First-principles data

compound & system & functional & remark & result \\
\hline
gaseous SbF5 & name: antimony pentafluoride & binary-encounter-Bethe (BEB) theory on Hartree-Fock orbitals with an ωB97M-V threshold & not checked against measurements; its ionization threshold is unsure & Maxwellian-averaged ionization rate coefficient at an electron temperature of 2 eV 5.3e-18 m³/s; Maxwellian-averaged ionization rate coefficient at an electron temperature of 3 eV 1.4e-16 m³/s; Maxwellian-averaged ionization rate coefficient at an electron temperature of 5 eV 2.2e-15 m³/s; Maxwellian-averaged ionization rate coefficient at an electron temperature of 10 eV 2.3e-14 m³/s \\
Ga-doped polar orthorhombic Hf₀.₅Zr₀.₅O₂ (Pca2₁) with Ga on 6.25% of cation sites and charge-compensating vacancies on 1.56% of O sites & (111) film with εxx = εyy = -1% in the film plane, one Hf₁₅Zr₁₅Ga₂O₆₃ SQS supercell, all polar units switched together via the tetragonal phase & DFT (PBEsol) & the same calculation in r2SCAN+rVV10 missed its lab check; the tetragonal structure is distorted; real films switch at far lower fields & intrinsic coercive field from max. dE/dP along the path, forward switching 11.1 MV/cm; homogeneous-switching coercive field from the path's steepest slope, backward 5.5 MV/cm \\
4H-SiC & Au-on-Si substitution (Au_Si), 4H phase, Si h-site, charge q = 0, 3 unpaired spins, isotropic average & r2SCAN + T-matrix and Boltzmann transport & this method missed its lab check; leaves out scattering by the defect's spin or reorientation & lattice thermal conductivity (LTC) with 1 × 10^17 defects/cm^3 at T = 300 K 425 W/mK; κL at 300 K with 1 × 10¹⁸ defects/cm³ 403 W/mK; κL at 300 K with 1 × 10¹⁹ defects/cm³ 309 W/mK; phononic thermal conductivity at 300 K with 1 × 10²⁰ defects per cubic centimeter 138 W/mK \\
wurtzite AlN with Zn on 8.33% of the cation sites and Si on 8.33% of the cation sites & (0001) film at -1% biaxial strain, one quasi-random Al40Zn4Si4N48 cell & r2SCAN+rVV10 & not checked against measurements & piezoelectrically stiffened longitudinal sound velocity along the c axis 10.90 km s⁻¹ \\
gaseous WCl4(AsH3) & name: (arsine)tetrachlorotungsten & ωB97M-V//ωB97X-D3(BJ) & not checked against measurements & adiabatic electron affinity 2.27 eV \\
wurtzite AlN with 8.33% Ga and 8.33% Y on the cation sublattice & stress-free, Al₄₀Ga₄Y₄N₄₈ SQS supercell, one configuration, monodomain & DFT (PBEsol) & not checked against measurements & elastic tensor component C11 329 GPa; elastic tensor component C12 135 GPa; elastic tensor component C13 112 GPa; elastic tensor component C33 309 GPa; elastic tensor component C44 94 GPa \\
amorphous In-Ga-Zn oxide (In:Ga:Zn = 1:1:4) & O atom (neighbours Zn at 1.96 Å (which has 4 O), Zn at 1.97 Å (4 O), Zn at 2.01 Å (4 O), In at 2.22 Å (6 O)), defect-free, quenched sample 1 & HSE06 ΔSCF on r2SCAN geometries & not checked against measurements; a learned potential made the glass & O 1s XPS binding energy shift vs. the mean over O atoms in the defect-free film -0.31 eV \\
FeCl₂(101̄4) facet & reaction Fe(acac)* + Cl* → Fe vacancy + FeCl(acac)(g) at a top Fe atom (originally bonded to 5 Cl), periodic surface cell, 1.50 nm² in area & r2SCAN+rVV10 & not checked against measurements; includes a rearrangement of the surface; the vacancy's form may be peculiar to r2SCAN+rVV10 & ΔE_des of the etch product 1.97 eV \\
α-cristobalite SiO2(101) with 4.9 single silanols per nm² & etch step (*O)Si(CH3)3 + HF(g) → *OH + SiF(CH3)3(g) (HF breaking the last Si-O back bond), 1.63 nm² cell & HSE06-D3(BJ)//r2SCAN+rVV10 & - & vacuum-referenced energy of the slab's lowest unoccupied state after reaction and desorption of any volatile product -1.45 eV \\
one Pd atom on free-standing monolayer h-BN with a four-atom hole (one N and its three neighbours) whose 6 rim atoms are replaced by O & where it lands & r2SCAN+rVV10 & this method missed its lab check & out-of-plane distance from the centre plane of the sheet 0.75 Å \\
gaseous SiH2F2⁻ & doublet, anion of: difluorosilane & ωB97X-D3(BJ) & the ion is at best metastable & Si–H distance (center to ligand) 1.509 Å; Si–F distance (center to ligand) 1.731 Å; angle F-Si-F 166 deg; fluorine–silicon–hydrogen angle 94 deg; angle H-Si-H 110 deg \\
CoSi₂(111) (bare, Si-Co-Si termination) & surface Co atom (bonded to 7 Si, and to N of the adsorbate; 1.3 Å below the adsorbate-free surface's top heavy atom) beside intact adsorbed NO, at a coverage of 0.91/nm² & RPBE ΔSCF on r2SCAN+rVV10 geometries & its lab check passed, but had no case like this & Co 2p3/2 BE shift from the substrate signal 0.04 eV \\